First-principles data

We ran LAK on a substitutional Zr impurity at the Ta site in monoclinic ordered Ta0.5Nb0.5W (space group P2/m) (with 25% zirconium) and found that its mean density of states in a window of roughly ±0.4 eV centred on E_F is 0.766 states/eV per atom.

When a neutral Si-on-C antisite (site 2 of 2) in trigonal C1 Ge1 Si2 (space group P3m1) (32 atoms/cell) is calculated with GFN1-xTB (tight binding), the mean density of states in a window of roughly ±0.4 eV centred on E_F is 0.115 states/eV per atom.